Computed values

[SevenNet-l3i5+D3(BJ) (machine-learned potential)] fergusonite LuNbO4 [C2/c]: ΔHf = -3.17 eV atom⁻¹
[MS-PBEl] intermetallic TaCu2Pd [Pmmn, no. 59] (remark: doubtful: it includes the strain energy of another functional's geometry): ΔHf = -0.13 eV atom⁻¹
[r²SCAN] magnesium yttrium silicide Mg2YSi2 [I4/mmm, no. 139]: ΔHf = -0.41 eV atom⁻¹
[r²SCAN] Ta2Pd [P4/nmm]: ΔHf = -0.27 eV atom⁻¹
[r²SCAN] rubidium copper phosphide Rb2CuP [Cmcm, no. 63]: ΔHf = -0.39 eV atom⁻¹
[r²SCAN] lanthanum lutetium vanadium oxide LaLuV2O8 [I-4m2, no. 119], 1 + 1 superlattice: ΔHf = -3.28 eV atom⁻¹
[MACE-MPA-0 (machine-learned potential)] calcium cobalt silicide CaCoSi [P4/nmm, no. 129] (remark: doubtful: it relaxed to a cell whose proportions differ from the given one's by over 8%): ΔHf = -0.55 eV atom⁻¹
[GGA-PBEsol] intermetallic Au2InSn [P-6m2, no. 187], 3 + 3 superlattice: ΔHf = -0.22 eV atom⁻¹
[vdW-DF-cx] intermetallic SrAgIn2Sn [I4mm, no. 107] (remark: doubtful: it includes the strain energy of another functional's geometry): ΔHf = -0.39 eV atom⁻¹
[r²SCAN] GeNiSi [P4/mmm, no. 123], 2 + 2 superlattice: ΔHf = -0.23 eV atom⁻¹
[HSE] ordered SnBiTe1.5Se1.5 [Pm, no. 6], 1 + 1 superlattice (remark: doubtful: it includes the strain energy of another functional's geometry): ΔHf = -0.26 eV atom⁻¹
[AM05] CsKN4NbV [F-43m, no. 216], 1 + 1 superlattice (remark: doubtful: it includes the strain energy of another functional's geometry): ΔHf = -0.74 eV atom⁻¹
[PET-MAD-S 1.6 (machine-learned potential)] ordered AlSiSb0.5P0.5 [Pc, no. 7], 2 + 2 superlattice: ΔHf = -0.22 eV atom⁻¹
[HSE] Nb6CoRh [P-4m2], 2 + 2 superlattice: ΔHf = -0.14 eV atom⁻¹
[HSE] ZrVPt4Ga2 [P-3m1], 2 + 2 superlattice (remark: doubtful: it includes the strain energy of another functional's geometry): ΔHf = -0.86 eV atom⁻¹
[MS2] iridium cobalt germanide IrCoGe [P4/nmm, no. 129] (remark: doubtful: it includes the strain energy of another functional's geometry): ΔHf = -0.12 eV atom⁻¹